Formula & Space group & Case & Method & Remark & Result \\
\hline
isolated slab with 6 metal-atom layers built from bulk ferroelectric Pca21 HfO2 in the (100) orientation & - & polarization along c, H2O adsorbed on both sides, 3 per side per 25 Å² surface cell & LDA on r2SCAN+rVV10 geometries & not checked against measurements & relative energy (references: bulk monoclinic P21/c and free H2O, 0 K) -239.8 meV per cation; ΔE_bulk of the parent phase relative to the m-phase (P21/c) 48.6 meV per cation \\
zinc-blende-type ZnO alloyed with Na and Al at cation fractions of 16.7% and 16.7%, respectively & - & fully relaxed Zn32Na8Al8O48 supercell, one special quasi-random structure & DFT (LDA) & not checked against measurements & unit-cell dimension a 4.513 Å \\
Ta & Im-3m & substitutional Be solute on the Ta site at a coherent (112) twin boundary, laterally displaced from the ideal structure & DFT (r2SCAN) & not checked against measurements; the reference site may not be converged & segregation energy at the site closest to the fault plane (negative = bound) -0.071 eV; segregation energy at the lowest-energy site near the fault (negative = bound) -0.185 eV \\
LiCaSn & P-6m2 & relaxed using the r2SCAN functional & DFT (r2SCAN) & - & (ρ₀λ)_a, constant mean free path 31.7 ×10⁻¹⁶ Ω m²; ρ₀λ product along c (constant mean free path approximation) 45.1 ×10⁻¹⁶ Ω m²; ρλ product (constant mean free path, from the direction-averaged conductivity) 35.1 ×10⁻¹⁶ Ω m² \\
clean Ru(0001) & - & reaction TaCl5 → TaCl4* + Cl*, surface cell area 1.01 nm² & r2SCAN+rVV10 & - & Ta–Cl separation at the saddle point for the bond that breaks 3.09 Å; lower limit of the transition-state imaginary frequency 117 cm⁻¹; ZPE correction to the transition-state energy, relative to the separated reactants 0.00 eV \\
4H-SiC & - & gallium substitutional on carbon (Ga_C), 4H, C(h) site, charge state +1, 2 unpaired electrons, free-carrier scattering neglected, defect concentration 1×10²⁰ cm⁻³, directionally averaged & r2SCAN + T-matrix and Boltzmann transport & this method missed its lab check on dopants that give free carriers; leaves out scattering by the defect's spin or reorientation & phonon thermal conductivity at 300 K with the defect's mass mismatch but unchanged force constants 206 W m⁻¹ K⁻¹ \\
elementary step *MoCl → *Mo + *Cl on Mo(110) & - & - & rev-vdW-DF2 & - & d_TS(Mo-Cl), breaking bond 2.72 Å; TS imaginary mode frequency with a frozen slab (absolute value) 74 cm⁻¹; q_ads(TS), net Bader charge -0.51 e; ΔE_ZPE‡ for the forward reaction -0.01 eV \\
AlN & P63mc & substitutional Se on the N site at the (11-20) prismatic stacking fault, displacement vector 1/2[1-101], charge state +1 & PBEsol on r2SCAN geometries & not checked against measurements & segregation energy at the site closest to the fault plane (negative = bound) -0.648 eV \\
aqueous species Co(C2H8N2)(OH)(H2O)2⁺ & - & trigonal bipyramidal, quartet, ligand bound by 2 amine N; ligand, in any protonation state: ethylenediamine & B3LYP-D4/C-PCM with no outer waters & - & shortest bond length from Co to the ligand's amine N 2.110 Å; longest bond length from Co to the ligand's amine N 2.138 Å; Co–OH bond length 1.926 Å; shortest Co–OH2 bond length 2.089 Å; longest Co–O(H2O) bond 2.292 Å \\
bare Mo(110) versus amorphous Si3N4 with 4.3 NH2 and 4.3 NH per nm² & - & initial uptake of MoCl5 after the inhibitor benzaldehyde (100 Pa; a full layer wherever it stays), precursor at 10 Pa & transition-state theory on rev-vdW-DF2//r2SCAN+rVV10 (no better than guessing on published processes) & this method missed its lab check on sticking probabilities; first steps on ideal surfaces, not a film's selectivity; one patch of a glass that a learned potential made; the limits are for a further step that takes 1 s or no time; the slab has a lower form; this approach missed its lab check on selectivity; uptake on Mo(110) may be too high; uptake on Si3N4 may be too high & lower limit of log10 of the uptake-rate ratio Mo(110)/Si3N4 at 550 °C 0.4; upper bound on log10 of the uptake-rate ratio, Mo(110) to Si3N4, at 550 °C 1.4 \\
Zn-decorated Σ9 (221)[1-10] symmetric tilt grain boundary in fcc Cu & - & Cu-site substitution, solute areal density 5.21 nm⁻² & DFT (r2SCAN) & - & nearest-neighbor Zn-Cu distance (shortest) 2.52 Å; shortest Zn-Zn contact 2.53 Å; net atomic charge of the Zn solute from Bader analysis 0.20 e; grain boundary expansion relative to the clean boundary, measured along the boundary normal 0.08 Å \\
gas-phase reaction GeH3(SiMe3) → GeH3 + SiMe3 & - & - & r2SCAN-D4//PBE0-D3(BJ) & - & bond dissociation enthalpy (BDE) at 298 K 295.9 kJ mol⁻¹ \\
F_Si defect 0.4 Å beneath the Sc-terminated (010) surface of ScSi & - & axes c < a < b, F relaxes off the site & RPBE on rescaled rev-vdW-DF2 geometries & the same calculation in rev-vdW-DF2 missed its lab check on pure metals; run without spin, though it may be magnetic & E_f(F_Si) vs. HF(g) − 0.5 H2(g) and solid Si -0.67 eV; E_seg (vs. equivalent site 5.4 Å deep, negative when this site is preferred) -1.25 eV \\
CaF2-type CoSi2 & - & vacancy-mediated germanium diffusion on the silicon sublattice, path: the lowest for long-range travel & RPBE & not checked against measurements & migration barrier E_m 1.61 eV \\
third transition state in the aqueous cleavage of the Ge-O bond of GeF3-OGe(OH)3 (a cluster model of GeO2) by H2O2 (keeping its O-O bond) & - & 3 further explicit waters, etchant at 1 mol/L, associative path; at this point: Ge-O forms & B3LYP-D4/C-PCM & - & r(Ge–O_leaving) 1.801 Å; imag. freq. (abs. value) 76 cm⁻¹; bond-forming Ge–O distance 2.853 Å; ∠(forming bond, bond to LG) 78 degrees \\
the gas-phase dissociative electron attachment e⁻ + CH2SiMe3 → SiMe3 + CH2⁻ & - & parent molecule: trimethylsilylmethyl radical & r2SCAN-D4//ωB97X-D3(BJ) & not checked against measurements & thermochemical threshold at 0 K 3.61 eV \\
gas-phase reaction AsH2(NH2) → AsH + NH3 & - & - & transition-state theory on ωB97M(2)//PBE0-D3(BJ) & not checked against measurements; the products need a change of spin & log10 of the high-pressure-limit rate constant in s⁻¹ at 200 °C -9.1; log10 of the high-pressure-limit rate constant in s⁻¹ at 300 °C -5.2; log10 of the high-pressure-limit rate constant in s⁻¹ at 400 °C -2.4 \\
polar orthorhombic ZrO2 with Ge substituting for 9.38% of the cations & - & stress-free, one Zr29Ge3O64 SQS, monodomain, 1 = long axis, 3 = polarization direction with fluorite as the nonpolar reference & DFT (r2SCAN) & not checked against measurements; the polar phase is strongly distorted; uncertain, as one strain is very soft & piezoelectric coefficient d33 -5.0 pm/V; piezoelectric coefficient d31 -6.6 pm/V; piezoelectric coefficient d32 -3.6 pm/V; piezoelectric coefficient d15 -21.6 pm/V; piezoelectric coefficient d24 27.6 pm/V \\
aqueous species Sr(C2H3O2)(H2O)8⁺ & - & capped square antiprismatic, singlet, ligand bound by 1 carboxyl O; ligand, in any protonation state: acetate & ωB97M-V/SMD//B3LYP-D4 with no outer waters & - & intrinsic atomic orbital partial charge on strontium 1.78 e; intrinsic atomic orbital charge on the acetate ligand -0.79 e; mean IAO charge of the aqua ligands 0.00 e; highest IAO charge on any H atom 0.422 e \\
amorphous In-Ga-Zn-O (In:Ga:Zn = 1:1:2) & - & Zn atom (bonded to 3 O and 1 H; to 4 O without the defect; 1.77 Å from the defect) at an O vacancy holding one H (charge +1; as H on metal; the missing O was bonded to 1 In, 1 Ga and 2 Zn; nearest metals Zn at 2.0 Å, Zn at 2.0 Å, In at 2.2 Å, Ga at 2.5 Å and Zn at 3.4 Å) & HSE06 on r2SCAN geometries & such values missed their lab check; a learned potential made the glass & ⁶⁷Zn quadrupolar coupling constant C_Q -24.5 MHz \\
gas-phase reaction ScEt3 + NH3 → ScEt2(NH2) + C2H6 & - & - & PBE0-D3(BJ) & not checked against measurements & reaction enthalpy at 298 K -121.3 kJ mol⁻¹; reaction entropy ΔS_r (298 K, 1 bar) -5 J/(mol K) \\
gas-phase dissociation Rh(thd)(CO)2 → Rh(CO)2 + thd & - & thd: 2,2,6,6-tetramethyl-3,5-heptanedionato & r2SCAN-D4//ωB97X-D3(BJ) & not checked against measurements & 0 K bond dissociation energy 4.33 eV \\
bare Ir(111) & - & surface Ir atom (bonded to 9 Ir, and to Ir of the adsorbate; level with the adsorbate-free surface's top heavy atom; one of 2 alike) beside intact adsorbed (1,3-cyclohexadiene)(methylcyclopentadienyl)iridium, coverage 0.98 per nm² & RPBE ΔSCF on r2SCAN+rVV10 geometries & its lab check passed, but had no case like this; partly dissociated, with a bond stretched by over 18% & Ir 4f7/2 core-level binding energy (CLBE, Fermi-level reference, aligned to one measured peak) 60.42 eV; Ir 4f7/2 core-level shift with respect to the substrate line -0.39 eV \\
gas-phase reaction BH2I → BH2 + I & - & - & ωB97M-V//PBE0-D3(BJ) & not checked against measurements & reaction enthalpy at 298 K 355.2 kJ mol⁻¹ \\
antipolar Pbca phase of HfO2 with Al substituted on 6.25% of the cation sites and 1.56% of the O sites vacant for charge compensation & - & epitaxial constraint: polar phase (001), biaxial strain +3%, orientation of lowest energy for this phase, 1 SQS, Hf30Al2O63 & r2SCAN+rVV10 & - & volume/cation 33.65 Å³; average in-plane stress (positive = tensile, negative = compressive) 11.4 GPa \\
the aqueous oxidation of the Si-Ge bond of SiH2(OH)-Ge(GeH3)3 (a cluster model of SiGe) by HO2⁻ & - & 3 further explicit waters, etchant at 1 mol/L, multistep oxidation & ωB97M-V/SMD//B3LYP-D4 & this method missed its lab check; ωB97M-V's barriers for Ge and SiGe are far above those from measured etch rates & ΔG‡(25 °C, largest rise from reactants or any earlier minimum) 27.2 kJ mol⁻¹; log10(k_Eyring/s⁻¹) per bond at 25 °C with 1 mol/L etchant 8.0; log_10 of the second-order transition-state theory rate constant per bond in M⁻¹ s⁻¹ (25 °C, dilute limit) 9.3 \\
clean W(110) & - & reaction Hf(NMe2)4 → Hf(NMe2)3* + NMe2* (Hf(NMe2)4 = tetrakis(dimethylamido)hafnium) at a full inhibitor layer of iodoethane (bound by EtI → C2H4* + I* + ½ H2; 2.7 per nm²), surface cell area 1.48 nm² & optB88-vdW//r2SCAN+rVV10 & not checked against measurements; from a constrained structure, not a true saddle; the inhibitors move aside, over an unknown barrier; the top may be a constrained point on the way into the layer & transition-state level, with the zero of energy at the separated reactants -0.03 eV; activation energy from the adsorbed state 0.92 eV; E_TS(inhibited) − E_TS(uninhibited), each at its best site 2.94 eV \\
amorphous SiO2 surface at a coverage of 4.1 OH per nm² & - & N atom (in C6H20AlN3; bonded to H, 2 C and Al) of reacted Al(NMe2)3 (turned into C6H20AlN3 (with H2 from the slab, on O)), adsorbed at a surface density of 0.69 × 10¹⁴ per cm² & r2SCAN on r2SCAN+rVV10 geometries & one small patch, and a learned potential made the glass; the surface is metastable, as it has a lower form; other products may be lower & ground-state QTAIM charge of N -1.29 e; net Bader charge of the core-ionized nitrogen atom, core-hole charge included -1.30 e; change in adsorbate Bader electron population from the ground state to the core-hole state (overestimates electron transfer) 0.07 \\
the aqueous equilibrium [Hf(OH)4(H2O)2] + C2H6O2 ⇌ [Hf(C2H5O2)(OH)3(H2O)] + 2 H2O & - & ligand, in any protonation state: ethylene glycol & ωB97M-V/SMD//B3LYP-D4 with 12 explicit outer waters plus a DLPNO-CCSD(T) correction found without them & not checked against measurements, and ωB97M-V/SMD's mean absolute error on binding constants is 1.8 log units & log_10 K (25 °C) 2.6 \\
α-Al2O3 & R-3c & nitrogen-copper pair (N_O–Cu_i), global-minimum configuration found for each charge state & hybrid DFT (HSE06) & the supercell may bias an open shell's anisotropy; not checked against measurements & variation in defect formation energy with Fermi level at the top of the valence band, charge state +1, isotropic volume change of -1.5% 294 meV; variation in defect formation energy with Fermi level at the top of the valence band, charge state +1, isotropic volume change of +1.5% -284 meV; E_form(ε_biax = -2%) − E_form(ε_biax = 0), (001) plane, q = +1, E_F = E_V 391 meV; E_form(ε_biax = +2%) − E_form(ε_biax = 0), (001) plane, q = +1, E_F = E_V -126 meV; change in defect formation energy at -1% strain under uniaxial stress along [100] for charge state +1, most favorable orientation, Fermi level at the VBM 42 meV; change in defect formation energy at +1% strain under uniaxial stress along [100] for charge state +1, most favorable orientation, Fermi level at the VBM -47 meV \\
Σ5 (001) twist grain boundary in bcc Nb & - & - & DFT (r2SCAN) & - & radius of the largest sphere that contains no nucleus 2.20 Å \\
dissociative electron capture by gaseous HfOF2 to give HfOF⁻ and atomic fluorine & - & - & CCSD(T)//ωB97X-D3(BJ) & not checked against measurements & thermochemical threshold at 0 K 4.31 eV \\